Simulation summary

ordered Zr₀.₇₅Ti₀.₂₅O₂ [P4̄3m, No. 215], +2.4% biaxial (001) strain at constant perpendicular cell length | MN15-L | computed min. direct gap: 4.267 eV